When Ta₂TiSi₆ (space group C222) (-2% uniaxial strain along [010]) is calculated with MACE-MPA-0 (machine-learned potential), the energy relative to the unstrained cell is 6.593 meV/atom and the uniaxial stress, positive in tension is -7.425 GPa.
We ran PET-OMAD-S (machine-learned potential) on W₂MoSi₆ (space group C222) (+1% biaxial strain in the (001) plane, other dimensions held) and found that its energy relative to the unstrained cell is 3.885 meV/atom and its mean in-plane stress, positive in tension is 4.565 GPa.
When Tl3AsSe2S (space group Cm) (+0.75% biaxial strain in the (001) plane) is calculated with PET-OMat-S (machine-learned potential), the energy relative to the unstrained cell is 0.113 meV/atom and the mean in-plane stress, positive in tension is 0.079 GPa.
When HfSnO₄ (space group Cmmm) (-0.5% uniaxial strain along [010]) is calculated with PBE, the energy relative to the unstrained cell is 0.432 meV/atom and the uniaxial stress, positive in tension is -1.893 GPa.
We ran MACE-MPA-0 (machine-learned potential) on Rb₂MnTe₂ (space group Ibam) (+3% shear strain between [001] and [100]) and found that its energy relative to the unstrained cell is 1.006 meV/atom and its shear stress is 0.257 GPa.
When Sn₄SSe₅Te₂ (space group P3m1) (+3% biaxial strain in the (0001) plane) is calculated with PBE+D3 (remark: doubtful), the energy relative to the unstrained cell is 11.14 meV/atom.
When wurtzite zinc monosulfide (-1% biaxial strain in the (0001) plane) is calculated with PBE, the energy relative to the unstrained cell is 2.023 meV/atom and the mean in-plane stress, positive in tension is -1.478 GPa.
We ran PBE on SnSiO4 (space group P21) (+2% biaxial strain in the (001) plane) and found that its energy relative to the unstrained cell is 1.520 meV/atom and its mean in-plane stress, positive in tension is 0.635 GPa.
We ran MACE-MPA-0+D3(BJ) (machine-learned potential) on BiSbTe₂ (space group P3m1) (+2.4% uniaxial strain along [1-100]) and found that its energy relative to the unstrained cell is 2.078 meV/atom and its uniaxial stress, positive in tension is 0.847 GPa.
When 51R-carborundum (-0.75% uniaxial strain along [0001]) is calculated with r²SCAN, the energy relative to the unstrained cell is 1.038 meV/atom and the uniaxial stress, positive in tension is -4.312 GPa.
We ran Stillinger-Weber (force field) on CdHgSTe (space group P3m1) (+1.2% uniaxial strain along [0001]) and found that its energy relative to the unstrained cell is 0.874 meV/atom and its uniaxial stress, positive in tension is 0.809 GPa.
We ran PET-OMAD-S (machine-learned potential) on B2 ScAl (space group Pm-3m) (+3% biaxial strain in the (111) plane) and found that its energy relative to the unstrained cell is 19.77 meV/atom and its mean in-plane stress, positive in tension is 5.295 GPa.
We ran PBEsol on Na2Hf3Cl8 (space group R3m) (+3% biaxial strain in the (11-20) plane) and found that its energy relative to the unstrained cell is 7.161 meV/atom and its mean in-plane stress, positive in tension is 1.807 GPa.
When Ba₂ZrTiO₆ (space group Fm3̄m) (+1.6% biaxial strain in the (110) plane, other dimensions held) is calculated with PBEsol, the energy relative to the unstrained cell is 8.025 meV/atom and the mean in-plane stress, positive in tension is 6.063 GPa.
When ScBiO₂Te (space group I4mm) (-2% biaxial strain in the (110) plane) is calculated with PET-OMAD-S (machine-learned potential), the energy relative to the unstrained cell is 8.615 meV/atom and the mean in-plane stress, positive in tension is -3.898 GPa.
We ran PBE on CuAu-ordered GaSb₀.₅As₀.₅ (space group P4̄m2) (+2.25% biaxial strain in the (100) plane, other dimensions held) (remark: doubtful: it includes the strain energy of another functional's geometry) and found that its energy relative to the unstrained cell is -5.696 meV/atom.
When a two-dimensional crystal of NbSe₂ (niobium(IV) selenide) (-1% uniaxial strain along a shortest lattice vector) is calculated with PET-OMAD-S (machine-learned potential), the energy relative to the unstrained cell is 0.566 meV/atom and the uniaxial stress, positive in tension is -0.562 N/m.
We ran SevenNet-l3i5 (machine-learned potential) on Heusler AuCuZn2 (space group Fm-3m) (+1% uniaxial strain along [111]) and found that its energy relative to the unstrained cell is 0.250 meV/atom and its uniaxial stress, positive in tension is 0.530 GPa.
When Cu₂NF (space group P4̄m2) (+1.5% biaxial strain in the (001) plane) is calculated with PET-OMat-S (machine-learned potential), the energy relative to the unstrained cell is 2.099 meV/atom and the mean in-plane stress, positive in tension is 1.855 GPa.
When ordered Ga₀.₂₅Al₀.₇₅As (space group Amm2) (+1.5% uniaxial strain along [100]) is calculated with PBEsol, the energy relative to the unstrained cell is 1.650 meV/atom and the uniaxial stress, positive in tension is 1.547 GPa.
When a two-dimensional crystal of ordered WSe₀.₅Te₁.₅ (+3% uniaxial strain in its plane, at right angles to a shortest lattice vector) is calculated with rev-vdW-DF2, the energy relative to the unstrained cell is 8.860 meV/atom and the uniaxial stress, positive in tension is 2.587 N/m.
We ran PBE on InGa₃As₂Sb₂ (space group Pm) (+2.25% shear strain between [001] and [010]) and found that its energy relative to the unstrained cell is 1.360 meV/atom and its shear stress is 0.677 GPa.
We ran PET-MAD-S 1.6 (machine-learned potential) on Cd₆S₂SeTe₃ (space group Cm) (-1% biaxial strain in the (001) plane) and found that its energy relative to the unstrained cell is 1.038 meV/atom and its mean in-plane stress, positive in tension is -0.552 GPa.
We ran LDA on a sheet of BiOI (+3% uniaxial strain along a shortest lattice vector, other dimensions held) and found that its energy relative to the unstrained cell is 6.483 meV/atom and its uniaxial stress, positive in tension is 2.607 N/m.
When Sr2ZrRuO6 (space group I4/m) (+2% uniaxial strain along [001]) is calculated with MACE-MPA-0 (machine-learned potential), the energy relative to the unstrained cell is 3.658 meV/atom and the uniaxial stress, positive in tension is 4.290 GPa.
We ran PET-OMat-S (machine-learned potential) on Ba2TiSnO6 (space group Fm-3m) (-0.8% biaxial strain in the (001) plane) and found that its energy relative to the unstrained cell is 1.572 meV/atom and its mean in-plane stress, positive in tension is -2.297 GPa.
When ordered In₀.₅Ga₀.₅Se (space group P3m1) (+1.5% biaxial strain in the (0001) plane) is calculated with PET-OMAD-S+D3(BJ) (machine-learned potential), the energy relative to the unstrained cell is 3.259 meV/atom and the mean in-plane stress, positive in tension is 1.354 GPa.
When Fe₂CoPd₃Ni₂ (space group Pmmm) (+1.5% biaxial strain in the (100) plane) is calculated with EAM (force field), the energy relative to the unstrained cell is 1.809 meV/atom and the mean in-plane stress, positive in tension is 1.383 GPa.
We ran PBE on ordered Sn₀.₅Ge₀.₅O₂ (space group Cmmm) (+2% biaxial strain in the (001) plane, other dimensions held) and found that its energy relative to the unstrained cell is 9.196 meV/atom and its mean in-plane stress, positive in tension is 6.664 GPa.
We ran SevenNet-0 (machine-learned potential) on Zn₃S₂Te (space group I4̄m2) (-4.5% biaxial strain in the (001) plane, other dimensions held) and found that its energy relative to the unstrained cell is 42.95 meV/atom and its mean in-plane stress, positive in tension is -7.161 GPa.
When perovskite magnesium metagermanate (space group Pnma) (+1% biaxial strain in the (001) plane) is calculated with SevenNet-l3i5 (machine-learned potential), the energy relative to the unstrained cell is 2.178 meV/atom and the mean in-plane stress, positive in tension is 3.594 GPa.
When ordered CdS₀.₅Se₀.₅ (space group P3m1) (+0.75% biaxial strain in the (0001) plane) is calculated with PBEsol, the energy relative to the unstrained cell is 0.740 meV/atom.